DFT results

orthorhombic lead tin titanium oxide (Pb2SnTiO6) in Pmm2, No. 25
functional: PBE
hole effective mass mh* harmonically averaged over directions: 0.617 m0